Computed values

Formula & System & Method & Remark & ⁵¹V HFC tensor eigenvalue with the smallest absolute value [MHz] & Intermediate-magnitude principal value of the ⁵¹V hyperfine tensor [MHz] & Largest-magnitude principal value of the ⁵¹V hyperfine tensor [MHz] & Isotropic hyperfine coupling of vanadium-51 due to core polarisation [MHz] \\
\hline
anatase titanium dioxide & Ti-site vanadium, charge +2, spin 1/2, about C1 symmetry, nucleus: V with 6 O at 1.69 to 2.09 Å, part of the defect, 2.09 Å from the atom with the most spin & HSE06 & transition-metal guests' couplings missed their lab check; a lower, rearranged state exists & -12.4 & -15.9 & -18.6 & 7.66 \\